DFT results

Compound & Space group & System & Theory & Remark & Result \\
\hline
Mg-Ag-In compound Mg₅AgIn₄ & P4/mmm & neutral magnesium-on-silver antisite, supercell of 40 atoms & DFT (r2SCAN) & doubtful & density of states N(E) averaged over approximately E_F ± 0.4 eV 0.320 states/eV per atom \\
Mg₃PdAl₃Ge₂ (magnesium palladium aluminum germanide) & P-62m & - & DFT (PBEsol) & - & heat of formation -0.38 eV per atom \\
SrCaCdP₂ (strontium calcium cadmium phosphide) & Cmc2₁ & - & DFT (r2SCAN) & - & electron effective mass 0.38 m_e \\
Hf₃NbC₄ (hafnium niobium carbide) & Cmmm & neutral carbon vacancy defect (next to 5 Hf and 1 Nb), supercell of 32 atoms & DFT (PBEsol) & - & density of states N(E) averaged over approximately E_F ± 0.4 eV 0.231 states/eV per atom \\
ordered BaAg₂Sn₁.₅Ge₀.₅ & P-4m2 & neutral native germanium interstitial, 30-atom cell, μ_i = μ_i(pure element) & DFT (r2SCAN) & doubtful: it includes the strain energy of another functional's geometry & ΔE_f 1.75 eV \\
Ca-Pt-Ga compound CaPt₂Ga₂ & I4/mmm & (100)-oriented surface, 8.2 Å thick & PET-OMat-S (machine-learned potential) & - & specific surface energy 0.90 J/m2 \\
Ti-Sn compound Ti₅Sn & - & (100) surface slab, slab thickness of about 8 Å & BEEF-vdW & - & electron work function 4.14 eV \\
hexagonal LaCl₃ & - & - & DFT (r2SCAN) & - & volume per atom 26.8 Å3/atom \\
Po1 Se3 & Im-3m & indium atom occupying a polonium lattice site, 1 out of 16 & DFT (r2SCAN) & doubtful: the cells may differ in a second way, such as a distortion that only some of them made, so their differences needn't come from the stated change & substitutional energy -1.85 eV \\
CaPtAs (calcium platinum arsenide) & P-6m2 & (11-20)-oriented surface, 6.3 Å thick & DFT (r2SCAN) & - & mean nearest-neighbour distance 2.618 angstrom; film thickness t from the outermost nuclear positions 4.507 angstrom; minimum interatomic distance 2.383 angstrom \\
stannite Cu₂HgSiTe₄ & - & gold atom occupying a copper lattice site, 1 out of 8 & GW (G0W0 from r2SCAN) & - & theoretical maximum bandgap in the neighbourhood of the Fermi energy 0.332 eV; theoretical gap between the highest occupied and lowest unoccupied levels 0.332 eV \\
O4 P1 Tl3 & P6₃ & silicon atom occupying a phosphorus lattice site, 1 out of 4 & DFT (PBEsol) & - & substitutional energy 0.92 eV \\
ordered Mg₀.₂Cd₀.₂Hg₀.₆Te & Cm & arsenic atom occupying a tellurium lattice site (next to 3 Cd and 1 Hg), 1 out of 15 & DFT (PBEsol) & - & substitutional energy 1.17 eV \\
ordered Ge₂.₅Si₄.₅C & Cm & lead atom occupying a silicon lattice site (site 6 of 9), 1 out of 27 & DFT (PBEsol) & - & theoretical gap between the highest occupied and lowest unoccupied levels 0.000 eV \\
Sc-Fe-In compound ScFeIn₅ & Pmmm & chromium atom occupying an iron lattice site, 1 out of 4 & DFT (LDA) & - & density of states N(E) averaged over approximately E_F ± 0.4 eV 0.558 states/eV per atom; spin polarization near E_F 1.58 %; net spin magnetization integrated over the cell 1.667 μ_B; largest atomic spin magnetic moment 3.208 μ_B \\
Cr3Si-type Ti₃Pt & - & rhenium atom occupying a titanium lattice site, 1 out of 24 & mBEEF & - & density of states N(E) averaged over approximately E_F ± 0.4 eV 1.081 states/eV per atom \\